Simulation summary

Calculations on the neutral point defect Oᵢ in scheelite HfGeO₄ (24-site supercell, all Δμ = 0 relative to the elemental phases) with WC (remark: doubtful: it includes the strain energy of another functional's geometry) yield a formation energy of 2.18 eV.